Computed values

Task: estimate the DFT (PBEsol) result for neutral interstitial cadmium (Cd(i)) in cubic ordered Cd0.75Zn0.25Te (P-43m) (32-atom simulation cell, with respect to the elemental phases).
Answer: formation enthalpy 1.7 eV

Task: estimate the AM05 result for rhombohedral YLuZn17 (R3m).
Answer: cell volume per atom 15 Å³ per atom